Compound  Space group  Case  Functional  Remark  Result
Ba3MgAg2  No. 123  substitutional Cu on the Ag site (Cu_Ag), 1-in-8 replacement  r²SCAN+SOC  -  substitution energy E_sub 0.71 eV
Cd2HgS3  P3m1  (11-20) surface, 8.3 Å film  PBE0@PBE  -  conduction band minimum below the vacuum level 4.00 eV
HgAlGaTe2Se2  No. 1  -  PBEsol  -  CBM effective mass 0.12 m_e
ordered Ga0.5Al0.5P0.75Sb0.25  No. 6  substitutional Hg on the Ga site (Hg_Ga) (next to 3 P and 1 Sb), 1-in-8 replacement  SCAN  doubtful: it includes the strain energy of another functional's geometry  substitution energy E_sub 1.42 eV